Calculated properties

Compound; Case; Theory; Highest Hirshfeld spin population on one C atom that bears no H; Hirshfeld atomic spin population of each F
gaseous CF3CF2CH3⁺; doublet, cation of: 1,1,1,2,2-pentafluoropropane; ωB97X-D3(BJ); 0.29; 0.08